corundum-type Co4Nb2O9, evaluated at temperature T = 300 K
functional: r2SCAN+U
a-axis lattice thermal conductivity of a single 100 nm grain: 3.5 W/(m K)
intragranular κ_lat along the b axis (grain size 100 nm): 3.5 W/(m K)
single-grain lattice thermal conductivity κl (c axis, 100 nm grain): 3.1 W/(m K)

PdO2 (R-3m), evaluated at temperature T = 600 K
functional: r2SCAN+rVV10
a-axis lattice thermal conductivity of a single 100 nm grain: 70 W/(m K)
intragranular κ_lat along the b axis (grain size 100 nm): 70 W/(m K)
single-grain lattice thermal conductivity κl (c axis, 100 nm grain): 1.8 W/(m K)

CdZn3O4 (P3m1), evaluated at temperature T = 300 K
functional: r2SCAN meta-GGA
a-axis lattice thermal conductivity of a single 100 nm grain: 11 W/(m K)
intragranular κ_lat along the b axis (grain size 100 nm): 11 W/(m K)
single-grain lattice thermal conductivity κl (c axis, 100 nm grain): 4.0 W/(m K)

Ca2MgMoO6 (P2_1/c), evaluated at temperature T = 600 K
functional: r2SCAN meta-GGA
a-axis lattice thermal conductivity of a single 100 nm grain: 2.4 W/(m K)
intragranular κ_lat along the b axis (grain size 100 nm): 2.3 W/(m K)
single-grain lattice thermal conductivity κl (c axis, 100 nm grain): 2.5 W/(m K)

Y3SbO7 (P-1), evaluated at temperature T = 600 K
functional: r2SCAN meta-GGA
a-axis lattice thermal conductivity of a single 100 nm grain: 2.0 W/(m K)
intragranular κ_lat along the b axis (grain size 100 nm): 1.9 W/(m K)
single-grain lattice thermal conductivity κl (c axis, 100 nm grain): 2.3 W/(m K)

Ba5B4TeO14 (P4/mnc), evaluated at temperature T = 300 K
functional: r2SCAN meta-GGA
a-axis lattice thermal conductivity of a single 100 nm grain: 0.84 W/(m K)
intragranular κ_lat along the b axis (grain size 100 nm): 0.84 W/(m K)
single-grain lattice thermal conductivity κl (c axis, 100 nm grain): 0.70 W/(m K)

SrZnB2O5 (C2), evaluated at temperature T = 600 K
functional: r2SCAN meta-GGA
a-axis lattice thermal conductivity of a single 100 nm grain: 1.9 W/(m K)
intragranular κ_lat along the b axis (grain size 100 nm): 1.4 W/(m K)
single-grain lattice thermal conductivity κl (c axis, 100 nm grain): 1.1 W/(m K)

SrIn2As2 (P6_3/mmc), evaluated at temperature T = 600 K
functional: r2SCAN+rVV10
a-axis lattice thermal conductivity of a single 100 nm grain: 2.1 W/(m K)
intragranular κ_lat along the b axis (grain size 100 nm): 2.1 W/(m K)
single-grain lattice thermal conductivity κl (c axis, 100 nm grain): 1.5 W/(m K)

Zn2SiO4 (I-42m), evaluated at temperature T = 600 K
functional: r2SCAN meta-GGA
a-axis lattice thermal conductivity of a single 100 nm grain: 4.7 W/(m K)
intragranular κ_lat along the b axis (grain size 100 nm): 4.7 W/(m K)
single-grain lattice thermal conductivity κl (c axis, 100 nm grain): 6.1 W/(m K)

TaS3 (C2/m), at 300 K
functional: r2SCAN+rVV10
remark: metallic, and in good metals electrons carry most of the heat; the lattice part leaves out scattering by electrons, so may be too high
a-axis lattice thermal conductivity of a single 100 nm grain: 0.63 W/(m K)
intragranular κ_lat along the b axis (grain size 100 nm): 12 W/(m K)
single-grain lattice thermal conductivity κl (c axis, 100 nm grain): 1.7 W/(m K)

MgNi4O8 (R-3m), at 600 K
functional: r2SCAN+U
a-axis lattice thermal conductivity of a single 100 nm grain: 14 W/(m K)
intragranular κ_lat along the b axis (grain size 100 nm): 14 W/(m K)
single-grain lattice thermal conductivity κl (c axis, 100 nm grain): 2.8 W/(m K)

Ag2InAlO4 (P-3m1), at 600 K
functional: r2SCAN meta-GGA
a-axis lattice thermal conductivity of a single 100 nm grain: 5.5 W/(m K)
intragranular κ_lat along the b axis (grain size 100 nm): 5.5 W/(m K)
single-grain lattice thermal conductivity κl (c axis, 100 nm grain): 5.0 W/(m K)